Simulation summary

Ru(0001) (clean surface), full inhibitor layer of hexafluoroacetylacetone (enol) (bound by Hhfac → C5HO2F6* + ½ H2), A = 1.57 nm², θ = 2.5 molecules nm⁻² by r2SCAN+rVV10 => mean length of the O-Ru bonds to the surface 2.15 Å, mean length of the C-Ru bonds to the surface 2.24 Å, mean Bader charge of a molecule's largest adsorbed fragment -1.22 e, change in the cell's dipole moment from the uninhibited surface (positive if its positive end points outward) -0.36 e Å
amorphous Ta₂O₅ surface bearing 4.7 OH groups per nm², HfCl4 adsorbed on a full inhibitor layer of bis(dimethylamino)dimethylsilane (bound by SiMe2(NMe2)2 + H* → SiC4H12N* + C2H7N; 3.1 per nm²), 10 Pa gas pressure, 1.27 nm² cell by transition-state theory on HSE06-D3(BJ)//r2SCAN+rVV10 (remark: not checked against measurements; one patch of a glass that a learned potential made; the slab has a lower form; with estimated vibrations) => log10 of the equilibrium fractional coverage by the intact molecule, ignoring reactions (250 °C) -8.4
AlN (aluminum nitride) (P6₃mc), cleavage fracture along a (101̄0) sheet of He_i defects, wurtzite, 1.62 He atoms/nm² (1 per 4 primitive surface cells), charge-neutral supercell, cleaved across an interlayer spacing of 1.79 Å, both faces terminated by Al and N by r2SCAN+rVV10 on r2SCAN geometries (remark: not checked against measurements) => change in the rigid work of separation per He atom (from the pure crystal's) -0.76 eV, peak traction (in rigid separation, estimated at r2SCAN's peak opening) 43.9 GPa, relative change in the peak traction (from the pure crystal's, estimated at r2SCAN's peak opening) -3.3 %
zincblende SiGe (F4̄3m), germanium–silicon divacancy, C1-like S = 1/2 center in charge state -1 in the ordered alloy by hybrid DFT (HSE06) (remark: the ground state is unsure; sensitive to the k-mesh) => net spin on all the Ge atoms 0.69 electrons, net spin on all the Si atoms 0.31 electrons
gas-phase reaction Al(CH2CHCH2)(CH3)2 → Al(CH3) + CH3CH2CHCH2 by optB88-vdW//PBE0-D3(BJ) (remark: the same calculation in ωB97M-V missed its lab check on main-group barriers) => activation enthalpy at 298 K (one step) 230.9 kJ/mol
Cu in place of one Co atom 4.1 Å below the Al/Co-terminated CoAl(110) surface by rev-vdW-DF2 => height of Cu above the clean surface's top atoms -4.11 Å, displacement of Cu from the lattice site 0.02 Å, distance from Cu to the nearest Al 2.49 Å, distance from Cu to the nearest Co 2.82 Å, Bader charge of Cu -1.23 e, largest displacement of a host atom 0.07 Å
rutile-structured TiO₂ with Ti-site Hf substitution (1 in 8 f.u.), film with -2% biaxial strain in the (001) plane, C2/m symmetry, ideal rutile frame with a ≤ b, single-domain state at constant strain and 0 K by DFT (LDA) (remark: the same calculation in r2SCAN+rVV10 missed its lab check; undoped rutile TiO2 comes out much too soft) => mean static permittivity 202, static permittivity normal to the film 232, static permittivity along a 186, static permittivity along b 186, static permittivity along c 232
reaction of adsorbed Al(CH₃CH(CH₂)CH₃)2 with adsorbed RhCl(CO)₂ to give adsorbed Al(CH₃CH(CH₂)CH₃)2Cl and Rh(CO)₂ on the Al/Rh-terminated (110) surface of RhAl by optB88-vdW//rev-vdW-DF2 (remark: this method puts whole depositions too far uphill; an adsorbate has partly split) => reaction energy (each species adsorbed separately) -0.69 eV
polar orthorhombic (Pca21) Hf0.5Zr0.5O2, (011) film at +2% biaxial strain, one quasi-random Hf16Zr16O64 cell by r2SCAN+rVV10 (remark: not checked against measurements) => lattice constant a 5.355 Å, lattice constant b 5.046 Å, lattice constant c 5.083 Å
amorphous InGaZnO4, O atom (of a hydroxyl; neighbours Zn at 1.94 Å (which has 4 O), In at 2.14 Å (6 O), Zn at 2.14 Å (5 O); H at 0.986 Å; 0.99 Å from the defect) at interstitial H (charge +1; as a hydroxyl; nearest metals In at 2.4 Å, Zn at 2.5 Å, Zn at 2.6 Å, In at 2.6 Å and Ga at 2.7 Å) by r2SCAN with a full core hole (remark: such values missed their lab check; a learned potential made the glass) => shift of the onset of the O K-edge absorption (relative to the same atom without the defect) 2.49 eV, shift of the centroid of the O K-edge absorption (relative to the same atom without the defect) 1.06 eV
the gas-phase abstraction PtCl2(CO)2 + CH3 → PtCl(CO)2 + CH3Cl by transition-state theory with Eckart tunneling on PBE0-D3(BJ)//ωB97X-D3(BJ) (remark: not checked against measurements; strong spin-orbit coupling is left out) => log10 of the rate constant in cm³ molecule⁻¹ s⁻¹ (100 °C, high-pressure limit) -18.2, log10 of the rate constant in cm³ molecule⁻¹ s⁻¹ (200 °C, high-pressure limit) -16.9, log10 of the rate constant in cm³ molecule⁻¹ s⁻¹ (300 °C, high-pressure limit) -16.0, log10 of the rate constant in cm³ molecule⁻¹ s⁻¹ (400 °C, high-pressure limit) -15.4
TiN (titanium nitride) (Fm3̄m), unsupported 2.96-nm-thick nanosheet with (100) faces, made, conduction along [001] at 300 K, 14 atomic planes thick by DFT (r2SCAN) (remark: not checked against measurements) => ballistic conductance per width 42.0 G₀/nm, ballistic conductance per cross-sectional area 1.10 ×10¹⁵ S/m², ratio to the bulk's ballistic conductance per area 0.975, ratio to the bulk's conductivity (at the same constant relaxation time) 0.924
(2×1)-O/Mo(110) with 1/2 ML of O at 3-fold sites, aniline adsorbed, 10 Pa gas pressure, 1.12 nm² cell by transition-state theory on rev-vdW-DF2//r2SCAN+rVV10 (remark: not checked against measurements) => log10 of the equilibrium fractional coverage by the intact molecule, ignoring reactions (250 °C) -3.0
the aqueous cleavage of the Ti-N bond of Ti(OH)3-NHTi(OH)3 (a cluster model of the oxidised surface of a nitride of Ti) by F⁻, 3 further explicit waters, etchant at 1 mol/L, a path on which the metal first binds the new group by ωB97M-V/SMD//B3LYP-D4 (remark: this method missed its lab check; the change with temperature is unreliable; the metal has fewer neighbors than in many solids, so may react far more easily than its film; the metal may hold too few waters; ωB97M-V's barriers on metals are below measured ones; forms with a further bridge, which can be much lower, were left out) => Gibbs energy barrier at 80 °C (largest rise from the reactants or any minimum reached first) 20.1 kJ/mol, log10 of the Eyring rate per bond in s⁻¹ (80 °C, 1 mol/L of etchant) 9.9
hydroxylated α-quartz SiO₂(0001) with 9.7 geminal silanols per nm², etch step (*O)2Si(OH)2 + HF(g) → (*O)2SiF(OH) + H2O(g) (HF replacing OH), lateral cell area of 1.44 nm² by rev-vdW-DF2//r2SCAN+rVV10 (remark: r2SCAN+rVV10 missed its lab check on barriers) => activation barrier (from the adsorbed state) 1.02 eV, transition-state energy (relative to the separated reactants) 0.48 eV, reverse barrier (from the adsorbed products) 0.99 eV
Cl⁻ formation from gaseous NFCl₂ by electron-induced ion-pair dissociation, leaving NFCl⁺ by B2GP-PLYP-D3(BJ)//ωB97X-D3(BJ) (remark: not checked against measurements) => thermochemical threshold energy at 0 K 8.60 eV